Calculated properties

With HSE06, we obtain for the (101) surface of Ta4CoP (space group P4/mcc) (7.7 Å film) a work function of 4.26 eV.
Calculations on a (110) slab of Zn8Rh (space group I4/mmm, no. 139) (11.5 Å film) with vdW-DF-cx yield a calculated band gap of 0.00 eV.
Calculations on a (001) slab of Mn2Rb3Br7 (space group I4/mmm, no. 139) (13.6 Å film) with PBEsol+DMFT (remark: not the ground state) yield a largest lasting moment of a d shell in the paramagnet of 4.862 μB and a largest instantaneous moment of a d shell of 4.875 μB.
Calculations on Cu2CdO4 (space group I41/a) with PBEsol+D3(BJ) (remark: doubtful: it includes the strain energy of another functional's geometry) yield an energy of formation of -0.73 eV per atom.
Calculations on TaNb3Mo (space group P-1) with PBEsol yield an elastic Debye temperature of 275.2 K.
With HSE06, we obtain for neutral interstitial Si in ZnNi3La2Si4 (space group P-4m2, no. 115) (30-atom cell) a density of states within about 0.4 eV of the Fermi level of 0.261 states/eV per atom.
Calculations on BiMg2Li2As (space group P-4m2, no. 115) with PBEsol yield a bulk modulus of 41 GPa.
With HSE06+D3(BJ), we obtain for I substituting for Br (site 2 of 2) in Te2Br (space group Pnma) (1 in 16) a substitution energy of 0.17 eV.
Calculations on a neutral Fe vacancy defect in Ba2FeTaO6 (barium iron tantalate) (space group Fm-3m, no. 225) (40-atom cell, from the pure elements) with r2SCAN+rVV10 (remark: not the ground state) yield a defect formation energy of 8.42 eV.
With PBEsol+DMFT, we obtain for a (10-10) slab of Al3FeTi2 (space group P63/mmc, no. 194) (8.7 Å film) a calculated band gap of 0.00 eV.
Calculations on Cr4Ta4Ti3Hf (space group P2/m, no. 10) with SevenNet-0 (machine-learned potential) yield a transverse speed of sound in a polycrystal of 1.918 km/s and an elastic Debye temperature of 256.9 K.
Calculations on Nb8CN3 (space group P-3m1, no. 164) with HSE06 yield a density of states within about 0.4 eV of the Fermi level of 0.332 states/eV per atom.
With LAK, we obtain for NbMo3N4 (space group P3m1) a density of states within about 0.4 eV of the Fermi level of 0.344 states/eV per atom.
With PBEsol, we obtain for a C atom occupying a N lattice site in ULi2N2 (space group P-3m1, no. 164) (1 in 18) a density of states within about 0.4 eV of the Fermi level of 0.829 states/eV per atom, a spin polarisation near the Fermi level of 54.11 %, a net spin moment of the cell of 15.06 μB and a largest spin moment on one atom of 1.298 μB.
Calculations on YRuRhSn (space group F-43m) with LDA yield a density of states within about 0.2 eV of the Fermi level of 0.155 states/eV per atom and a mean Fermi velocity of 4.174 10⁵ m/s.
With PBEsol, we obtain for the (010) surface of Ba2HgAsSb (space group P21/m) (9.4 Å film) a surface energy of 0.60 J/m².
With r2SCAN+rVV10, we obtain for a Zr atom occupying a Nb lattice site in 1T-niobium(IV) selenide (25% Zr) a density of states within about 0.4 eV of the Fermi level of 0.526 states/eV per atom.
Calculations on an As atom occupying a Te lattice site in Na3TeF (space group R-3m, no. 166) (1 in 7) with r²SCAN yield a calculated widest gap near the Fermi level of 2.108 eV and a calculated gap between filled and empty levels of 0.465 eV.
With r²SCAN, we obtain for a (100) slab of USbSe (space group P4/nmm, no. 129) (8.2 Å film) a density of states within about 0.2 eV of the Fermi level of 0.577 states/eV per atom and a spin polarisation near the Fermi level of 57.02 %.
Calculations on a (100) slab of Al4GaN5 (space group I-4, no. 82) (7.0 Å film) with TASK yield an electron affinity of 4.16 eV.
With PBEsol, we obtain for Pu2Zn3Ga (space group R-3m) a density of states within about 0.4 eV of the Fermi level of 1.628 states/eV per atom, a spin polarisation near the Fermi level of 70.45 %, a largest spin moment on one atom of 5.183 μB and an energy of mixing from PuZn2 and PuGa2 in the Fd-3m structure of -23.59 meV/atom.
With r²SCAN, we obtain for BiPd12Mn2Sb (space group I4/mmm, no. 139) a volume of 15.8 Å³ per atom.
Calculations on a neutral Nb antisite on the Si site in NbSi2 (niobium disilicide) (space group P3112, no. 151) (27-atom cell) with r²SCAN yield a mean outward shift of the defect site's first shell of neighbours of 0.019 Å and a largest shift of a host atom of 0.104 Å.
Calculations on a (010) slab of InPt2SrSb (space group P21/m, no. 11) (6.8 Å film) with TM yield a work function of 3.81 eV.